r2SCAN+rVV10 gives Se_ad on free-standing monolayer PdSe₂ (pentagonal) (remark: the carrier is lower when delocalised; such values missed their lab check) a transition level above valence band (+1/0) of -0.64 eV, a transition level below conduction band (+1/0) of 2.25 eV and a transition level relative to the vacuum level (+1/0) of -6.25 eV.
r2SCAN + Landauer transport gives interstitial O at the asymmetric 53° grain boundary (12 -10 -2 3)/(-4 -6 10 13) in hcp Ru (site ranked 30 of 161 from the most stable by a learned potential, 0.77 solute atoms per nm²) (remark: this method missed its lab check on pure metals' clean boundaries) a specific resistance added to the clean boundary's of 0.028 fΩ m², a specific resistance of 0.814 fΩ m², a mean electron reflection probability (incident from the (12 -10 -2 3) grain) of 52.8 %, a mean electron reflection probability (incident from the (-4 -6 10 13) grain) of 59.9 % and a Landauer conductance per area of 0.6920 ×10¹⁵ S/m².
ωB97M-V//ωB97X-D3(BJ) predicts that gaseous IrFCl (name: chlorofluoroiridium) (remark: the doublet is spin-contaminated, so the true gap may differ much) has an electronic energy of the doublet relative to the quartet of 0.49 eV.
HSE06 ΔSCF on r2SCAN geometries predicts that an In atom (with a share of the trapped electrons; neighbours O at 2.06, 2.23, 2.24 and 2.26 Å; nearest metal Zn at 2.73 Å; 4.39 Å from the defect) at interstitial H (charge -1; as a hydroxyl; nearest metals Zn at 2.4 Å, Zn at 2.5 Å, In at 2.5 Å, In at 2.6 Å and In at 2.7 Å) in In-Zn-O in the amorphous phase (In:Zn at. ratio 1:1) (remark: not checked against measurements; a learned potential made the glass; it may ionize in a larger cell; metals trap two of the electrons, and in HSE06 such forms are almost never as stable as charge +1; includes a lasting rearrangement of the glass; without the cell's charged background, about 0.2 eV higher per unit of positive charge) has a core-level In 3d binding-energy shift (relative to its element's mean in the defect-free film) of -0.57 eV.
DFT (PBEsol) predicts that tetragonal (P42/nmc) Hf0.5Zr0.5O2 with Ca on 3.12% of the cation sites, compensating vacancies on 1.56% of the O sites and uncompensated vacancies on 3.12% of the O sites (stress-free, one quasi-random Zr16Hf15CaO61 cell) (remark: not checked against measurements; the tetragonal cell is distorted, and is tetragonal only on average; the atoms moved further after the cell was relaxed, which leaves some stress) has a mean optical permittivity of 5.79.
HSE06 hybrid DFT gives phosphorus replacing silicon in β-silicon nitride (spin state with total moment 0 μB for defect charge +1 and 1 μB for defect charge 0) (remark: one charge is never the lowest (negative U); such barriers missed their lab check, and real ones can be far lower) a classical capture barrier from the configuration-coordinate curves (hole capture at charge 0) of 1.09 eV.
PBEsol (partly with r2SCAN force constants) + T-matrix and Boltzmann transport gives arsenic replacing boron in boron nitride (BN) (F4̄3m) (BTE-RTA, T = 300 K, q = +2, n_def = 1e20 cm⁻³, carrier-phonon scattering not included) (remark: the same calculation in r2SCAN missed its lab check on dopants that give free carriers; the defect's scattering is probably a little low; from a small supercell, whose images affect the defect strongly) a phonon frequency (below which 50% of the heat is carried) of 11 THz and a phonon mean free path (below which 50% of the heat is carried) of 86 nm.
r2SCAN with HSE06 band edges predicts that platinum replacing aluminum in α-alumina (remark: the carriers may be the host's own; a charge may not be stable; a further charge may be stable) has a highest stable charge of 2 e.
rev-vdW-DF2 predicts that an ordered monolayer of the carboxylic acid C9H18O2 (R-COOH → RCOO* + ½ H2, R = octyl) on bare W(110) substrate (remark: this kind of calculation missed its lab check; at one density or more, a carboxylate has bent over, and binds through its carbon too) has a packing density with the lowest energy per molecule (out of 3.54, 4.04 and 4.72) of 3.54 molecules/nm².
scalar-relativistic Hartree-Fock gives an isolated neutral Co–Tl atom pair (spin-polarized (unrestricted), lowest state found) (remark: unlike r2SCAN's) a net number of unpaired spins (1.6 Å apart) of 4 and a net number of unpaired spins (1.8 Å apart) of 6.
DFT (PBEsol) predicts that randomly placed N atoms on C sites in TiC (Fm-3m) (2.9 per 100 lattice sites, or 6% of the C sites) has a shortest distance from N to the nearest N of 3.01 Å, a shortest distance from N to the nearest C of 3.01 Å, a shortest distance from N to the nearest Ti of 2.13 Å, a shortest distance from C to the nearest C of 3.01 Å, a shortest distance from C to the nearest Ti of 2.13 Å and a shortest distance from Ti to the nearest Ti of 3.02 Å.
ωB97X-D3(BJ) predicts that the gas-phase ligand exchange RuCp2 + AlCl3 → RuCpCl + AlCpCl2 has a Ru-C distance (reacting bond in the first reactant) of 2.17 Å, a Ru-C Mayer bond order (reacting bond in the first reactant) of 2.44, a Hirshfeld charge on the Ru in the first reactant of 0.30 e, a Al-Cl distance (reacting bond in the second reactant) of 2.07 Å, a Al-Cl Mayer bond order (reacting bond in the second reactant) of 1.27 and a Hirshfeld charge on the Al in the second reactant of 0.54 e.
B2GP-PLYP-D3(BJ)//ωB97X-D3(BJ) predicts that the gas-phase dissociative ionization e⁻ + Rh(O)H → RhH⁺ + O + 2 e⁻ (remark: not checked against measurements) has a thermochemical threshold energy at 0 K of 12.45 eV.
ωB97M-V/SMD//B3LYP-D4 gives the cleavage of the Si–C bond in Si(OH)₃-CH₂SiH₃ (model cluster for SiC or SiCO) by aqueous F⁻ (plus 4 explicit H2O, etchant conc. 1 M, proceeding associatively) (remark: this method missed its lab check) an electronic energy of the reactant complex relative to the separated reactants of -62.6 kJ/mol, an electronic energy of the first transition state relative to the separated reactants (Si-F forms) of -19.8 kJ/mol, an electronic energy of the intermediate relative to the separated reactants (adduct) of -39.9 kJ/mol, an electronic energy of the second transition state relative to the separated reactants (Si-C breaks and H transfer) of 73.9 kJ/mol and an electronic energy of the product complex relative to the separated reactants of -124.0 kJ/mol.
HSE06 on r2SCAN geometries predicts that a Ga atom (bonded to 4 O; 2.85 Å from the defect) at an O vacancy holding two H (charge +2; as one H on metal and a hydroxyl; the missing O was bonded to 2 Ga and 1 Zn; nearest metals Ga at 1.8 Å, Zn at 1.9 Å, Ga at 2.4 Å, In at 2.8 Å and Zn at 3.6 Å) in amorphous InGaZnO₄ cooled from the melt at 270 K/ps (remark: such values missed their lab check; a learned potential made the glass; includes a lasting rearrangement of the glass) has a quadrupole coupling C_Q of ⁷¹Ga of 15.3 MHz.
r2SCAN+rVV10//rev-vdW-DF2 predicts that the reaction RhH(PF3)2* + H* → Rh(PF3)2* + H2* on Rh(111) (remark: this method puts whole depositions too far uphill; a bond is so stretched that an adsorbate may be little more than its pieces; a ligand is bound by another atom than usual; the slab's lower magnetic state isn't used) has a reaction energy (each species adsorbed separately) of 0.78 eV.
PBE0-D3(BJ)/SMD//B3LYP-D4 gives the aqueous cleavage of the Si-N bond of SiF3-NH2 (a cluster model of silicon nitride) by HF with H3O⁺ (3 further explicit waters, etchant at 1 mol/L, its parts already together, associative path) (remark: this method missed its lab check; the change with temperature is unreliable; ωB97M-V's Si-N barriers are far below those from measured etch rates) a log10 of the Eyring rate per bond in s⁻¹ (80 °C, 1 mol/L of preassociated etchant) of 1.7.
r2SCAN on HSE06 geometries gives interstitial ruthenium in m-hafnium oxide (charge -1, spin 1/2, about C1 symmetry, nucleus: Hf with 7 O at 2.04 to 2.24 Å, 4.48 Å from the atom with the most spin) (remark: hardly checked against measurements for such a metal; this charge is never the stable one; the isotropic part lacks core polarization) an isotropic ¹⁷⁷Hf hyperfine coupling a of 21.7 MHz and an axial ¹⁷⁷Hf hyperfine coupling b (A∥ = a + 2b) of 1.82 MHz.
ωB97X-D3(BJ) gives the transition state of the gas-phase reaction HfCl4 + cyclo[OSiH2OSiH2OSiH2] → Hf(OSiH2OSiH2OSiH2Cl)Cl3 (singlet path; second reactant: a molecular model of a siloxane ring of three Si; surface modeled: silica) a magnitude of the imaginary frequency of 67 cm-1 and a total Hirshfeld charge on the first reactant's atoms of 0.07 e.
HSE06 (partly with r2SCAN force constants) + T-matrix and Boltzmann transport predicts that boron replacing phosphorus in zinc-blende gallium phosphide (q = -2, without phonon-carrier scattering) (remark: the same calculation in r2SCAN missed its lab check on dopants that give free carriers; the defect's scattering is probably a little low) has a threshold defect concentration (lowering the lattice thermal conductivity at 300 K by 10%) of 3.3e+19 cm⁻³ and a threshold defect concentration (lowering the lattice thermal conductivity at 300 K by 50%) of 5.4e+20 cm⁻³.
scalar-relativistic MP2 predicts that an isolated neutral Ti–In atom pair (lowest state found, referenced to the free atoms) (remark: not checked against measurements) has an interaction energy (2.2 Å apart) of 0.701 eV and an interaction energy (2.4 Å apart) of -0.017 eV.
DFT-LDA gives w-Al₀.₆₇Sc₀.₃₃N:Ga with Ga at 16.7% of cation sites ((0001) film, -1% epitaxial strain, one Al₂₄Sc₁₆Ga₈N₄₈ SQS supercell, single-domain state) (remark: the same calculation in r2SCAN+rVV10 missed its lab check) a piezoelectric constant d33,f of a clamped film (along its normal) of 9.55 pm/V.
ωB97X-D3(BJ) predicts that gaseous BBr⁺ (doublet, cation of: boron monobromide) has a Hirshfeld charge on the B atom of 0.56 e, a Hirshfeld charge on the Br atom of 0.44 e, a Hirshfeld spin population on the B atom of 0.92 and a Hirshfeld spin population on the Br atom of 0.08.
harmonic transition-state theory on r2SCAN+rVV10//rev-vdW-DF2 gives the reaction CH3CH2CH3* → CH3CH2CH2* + H* on Ni/Si-terminated NiSi(111) (remark: the same calculation in rev-vdW-DF2 missed its lab check on barriers) a log10 of the forward rate constant in s⁻¹ (200 °C) of 2.1, a log10 of the forward rate constant in s⁻¹ (300 °C) of 3.8, a log10 of the forward rate constant in s⁻¹ (400 °C) of 5.0, a log10 of the backward rate constant in s⁻¹ (300 °C, per site at unit coverages) of -5.1 and a log10 of the reaction probability per collision from the gas (300 °C) of -8.3.
r2SCAN-D4//ωB97X-D3(BJ) predicts that the gas-phase DEA channel (MgF₂)2 + e⁻ → MgF₂⁻ + MgF₂ (remark: not checked against measurements) has a thermochemical threshold energy at 0 K of 1.78 eV.
PBE0-D3(BJ)/SMD//B3LYP-D4 with 12 explicit outer waters predicts that the aqueous half-reaction [VO(OH)(H2O)4]⁺ + e⁻ ⇌ [V(OH)3(H2O)3] (remark: the method's mean absolute error on like measurements is 0.19 V) has a standard reduction potential vs SHE of 0.24 V.
CCSD(T) with measured sublimation enthalpies predicts that the reaction Mo(CH2CHCH2)Cp(CO)2(g) + 8 HCOOH(g) → Mo(s) + 18 CO(g) + 13 H2(g) has a reaction enthalpy at 298 K of 11.75 eV.
LAK predicts that YPdGa (Pnma) (r2SCAN structure, axes b < a < c) has a ballistic conductance per area (across the (001) plane) of 0.339 ×10¹⁵ S/m², a ballistic conductance per area (across the (100) plane) of 0.498 ×10¹⁵ S/m², a ballistic conductance per area (across the (010) plane) of 0.506 ×10¹⁵ S/m², a ballistic conductance per area (across the (110) plane) of 0.523 ×10¹⁵ S/m², a ballistic conductance per area (across the (101) plane) of 0.453 ×10¹⁵ S/m² and a ballistic conductance per area (across the (011) plane) of 0.472 ×10¹⁵ S/m².
HSE06//r2SCAN+rVV10 gives the reaction 1/2 H2(g) → H(surface) on H-adsorbed wurtzite ZnO(101̄0) (8.9 atoms/nm², initially bare) (1.34 nm² slab cell) (remark: not checked against measurements) a mean reaction energy (from zero up to this coverage) of -0.31 eV and a mean reaction energy (from 6.0 per nm² up to this coverage) of -0.53 eV.
one-shot HSE06 on r2SCAN+rVV10 orbitals and geometries gives a freestanding ZrO₂ membrane with (1̄11) faces and 6 cation layers, derived from the monoclinic P21/c polymorph (bare, doped with 1 Ge for Zr per 44 Å² cell, dopants in the middle layers) (remark: not checked against measurements) a solution energy (taking up rutile GeO2 and giving off monoclinic ZrO2) of 1.107 eV per Ge.
B3LYP-D4/C-PCM with no outer waters gives [Ru(C₂O₄)(H₂O)₄]⁺ in aqueous solution (octahedral, doublet, ligand bound by 2 carboxyl O; ligand, in any protonation state: oxalate) a O-H bond length of the most positive H of 0.974 Å, a zero-point energy of 340.9 kJ/mol and a coordination number of Ru of 6.
LAK on r2SCAN geometries gives an O atom (bonded to 1 Ga and 2 Zn; 3.02 Å from the defect) at interstitial H (charge +1; as a hydroxyl; nearest metals Ga at 2.3 Å, Zn at 2.7 Å, In at 2.7 Å, Ga at 2.9 Å and In at 2.9 Å) in amorphous In-Ga-Zn-O (In:Ga:Zn = 1:3:2) (remark: such values missed their lab check; a learned potential made the glass; the sign means little, as η is near 1) a quadrupole coupling C_Q of ¹⁷O of -4.15 MHz.